Within ωB97X-D3(BJ), gaseous Se(CF3)⁻ (singlet, anion of: (trifluoromethyl)selenium) is found to have a ZPE of 0.363 eV, a lowest harmonic vibrational wavenumber of 297 cm-1 and a highest harmonic frequency of 1084 cm-1.

gaseous GaHI⁻ (singlet, anion of: hydridoiodogallium) was studied in ωB97X-D3(BJ), where its ZPE equals 0.132 eV.

Within ωB97X-D3(BJ), gaseous Cr(CO)5⁺ (doublet, cation of: pentacarbonylchromium) (remark: a ground state's spin is unsure) is found to have a ZPE of 1.103 eV.

gaseous Nb(OEt)5⁺ (doublet, cation of: pentaethoxoniobium) was studied in ωB97X-D3(BJ), where its ZPE equals 9.565 eV.

gaseous InMe2(OSiMe3)⁺ (doublet, cation of: dimethyl(trimethylsiloxo)indium) was studied in ωB97X-D3(BJ), where its ZPE equals 5.039 eV.

gaseous SiMe2(nBu)⁺ (singlet, cation of: butyldimethylsilicon) was studied in ωB97X-D3(BJ), where its ZPE equals 5.388 eV.

Within ωB97X-D3(BJ), gaseous IrI2⁺ (triplet, cation of: iridium diiodide) (remark: a ground state's spin is unsure) is found to have a ZPE of 0.037 eV.

Within ωB97X-D3(BJ), gaseous Rh(hfac)(CO)2⁺ (doublet, cation of: dicarbonyl(hexafluoroacetylacetonato)rhodium) is found to have a ZPE of 2.336 eV.